Calculated properties

When Zr$_{3}$PbC$_{2}$ MAX phase is calculated with r²SCAN, the shear modulus is 97 GPa and the Young's modulus is 238 GPa.